DFT results

compound	case	functional	remark	electric displacement D at the film center [μC/cm2]
a shorted capacitor of tetragonal (P4mm) KNbO3 (001) between Ni-ended NiAl(001) electrodes	16 cation planes thick, ending in NbO2 below and KO above, CsCl-type NiAl strained to fit the film, abrupt single-domain model, polarized toward the top interface, reached by spontaneous reversal from the opposite polarity	r2SCAN+rVV10	not checked against measurements; sensitive to the k-mesh; carriers spilled into the film in r2SCAN+rVV10, so barriers and fields reflect a pinned band edge, not the interface	35.6